{"compound": "C₃₂H₂₄N₂O₈Rh₂(001)", "space_group": "No. 12", "system": "H-terminated, with C, 2 H, 2 C, 2 C, 2 H, C, H, C, C, 2 H and C₂O₂ beneath, from the bulk band edges", "method": "hybrid DFT (HSE06)", "electron affinity [eV]": 2.1}
{"compound": "Ag2CdGeS4", "space_group": "Pna21", "system": "(100) surface, ending in AgCdS2 over GeS, from the bulk band edges", "method": "hybrid DFT (HSE06)", "electron affinity [eV]": 4.5}
{"compound": "C10H8Br4CdN2", "space_group": "P21/c", "system": "(11-2) surface, ending in HBr (out of HBr2) over N, from the bulk band edges", "method": "hybrid DFT (HSE06)", "electron affinity [eV]": 2.7}
{"compound": "BiRhS(210)", "space_group": "No. 198", "system": "Rh-terminated, with Bi₂S₂ beneath, from the bulk band edges", "method": "DFT (r2SCAN)", "electron affinity [eV]": 4.2}
{"compound": "Hg₂SnSe₄(110)", "space_group": "No. 82", "system": "terminated by a half layer of Se, with Hg beneath, from the bulk band edges", "method": "r2SCAN+rVV10", "electron affinity [eV]": 5.2}
{"compound": "Ba₂IrO₅(100)", "space_group": "No. 62", "system": "terminated by Ba (out of BaIr), with 2 O, O, Ir (out of BaIr) and BaO beneath, from the bulk band edges", "method": "hybrid DFT (HSE06)", "electron affinity [eV]": 3.6}
{"compound": "ZnS(101̄0)", "space_group": "No. 186", "system": "Zn₇S₇-terminated, with Zn₆S₆ beneath, from the bulk band edges", "method": "DFT (r2SCAN)", "electron affinity [eV]": 3.9, "measured": "ZnS (zincblende, F-43m): electron affinity = 3.9 eV"}
{"compound": "AgAlSeS(110)", "space_group": "No. 9", "system": "Se-terminated, with Al beneath, from the bulk band edges", "method": "hybrid DFT (HSE06)", "electron affinity [eV]": 3.9}